compound & space group & system & experiment & theory & remark & result \\
\hline
tetragonal ordered MgSe0.4Te0.6 & I-4m2 & +1.6% strain applied along the [001] axis & - & DFT (PBEsol) & without LO-TO splitting & top zone-centre optical mode 299 cm⁻¹ \\
YAlCO & R-3m & - & - & DFT (PBEsol) & - & conduction-band effective mass 0.37 m0 \\
cubic TlRuBa2O6 & Fm-3m & - & - & r2SCAN meta-GGA & not the ground state; without LO-TO splitting & top zone-centre optical mode 744 cm⁻¹ \\
orthorhombic ordered Mg0.25Cd0.75F2 & Immm & - & - & SevenNet-l3i5+D3(BJ) (machine-learned potential) & - & formation enthalpy -2.55 eV atom⁻¹ \\
BaPdO3 & P63/mmc & - & - & DFT (PBEsol) & - & atomic volume 14.4 Å3/atom \\
Ba6SeSTe4 & C2/m & - & - & DFT (PBEsol) & - & incompressibility 35 GPa \\
rhombohedral Al2Ga3N4P & R3m & - & - & r2SCAN+D3(BJ) & - & formation enthalpy -0.82 eV atom⁻¹ \\
rhombohedral Ti3Si4C7 & R3m & - & - & DFT (PBEsol) & doubtful & total (electronic + ionic) dielectric constant 19.3 \\
orthorhombic SnSi5C6 & Pmm2 & - & - & GLLB-SC & - & hole effective mass m_h* harmonically averaged over directions 0.681 m0 \\
In2AsP & P4/mmm & - & - & r2SCAN-L & - & atomic volume 22.1 Å3/atom \\
cubic InCu2 & Fd-3m & - & InCu2 (η, P63/mmc): formation enthalpy = -0.0829 eV/atom & MS-PBEl & - & formation enthalpy -0.04 eV atom⁻¹ \\
AgBrCl & P21/m & +2% uniaxial strain along [010] & - & r2SCAN+D4 & - & density of electronic states g(E) within roughly 0.2 eV on either side of the Fermi level 0.726 states/eV per atom \\